PBE gives MgGeSn2O6 (R3) a bulk modulus of 122 GPa.

PET-OMAD-S (machine-learned potential) predicts that AuCu2Sn (Ama2) (remark: without LO-TO splitting) has a highest zone-center phonon of 195 cm⁻¹.

optB88-vdW predicts that ordered Hf0.5Ti0.5O2 (I-4m2) has a calculated band gap of 2.17 eV. When Hf0.5Ti0.5O2 (orthorhombic, Pbcn) is measured, the optical gap is 3.42 eV (nanostructure, nanocrystalline sputtered film, allowed indirect transition, optical transmission).

PBE+D3(BJ) gives a neutral Sb-site vacancy (V_Sb) (site 2 of 2) in Bi2 Sb2 Se3 Te3 (Cm) (cell size N_atoms = 30) a calculated widest gap near the Fermi level of 0.271 eV and a calculated gap between filled and empty levels of 0.000 eV.

PBE+D3(BJ) predicts that a sheet of Zr2N2ClBr (R3m) (2 layers) has a calculated smallest direct gap of 1.808 eV.

optB86b-vdW predicts that a thin (001)-oriented layer of Al2 Cu1 (roughly 13 Å in thickness, corresponding to a {111} face of the cubic parent) has a work function of 4.25 eV.

PBE gives Hf3 O4 S2 Te2 Zr1 (P1) (remark: doubtful: it includes the strain energy of another functional's geometry) a formation energy of -2.23 eV per atom.

PBEsol predicts that Fe1 Nb1 Zn2 (P4/mmm) has a calculated band gap of 0.00 eV.

PBE+D3(BJ) gives a neutral Al-on-Cu antisite defect (Al_Cu) in Al1 Cu1 Sb2 Te5 (P3m1) (cell size N_atoms = 36) (remark: doubtful: the average over energy may be far from the value at the Fermi level itself, and can even change the other way) a density of states within about 0.4 eV of the Fermi level of 0.258 states/eV per atom.

HSE03 predicts that a nanosheet of antimony(III) sulfide (Sb2S3) (C2/m) (2 monolayers) has a calculated smallest direct gap of 1.502 eV. In experiments on bulk Sb2S3 (Pnma), the smallest direct gap is 1.72 eV (single crystal, optical absorption).

PBEsol gives the (111) Ni1 Ti2 surface (Fm-3m) (d_slab = 13.3 Å) a surface energy of 1.57 J/m².

LDA predicts that the (001) CrB-type nickel monoboride surface (d_slab = 10.4 Å) has a work function of 5.54 eV.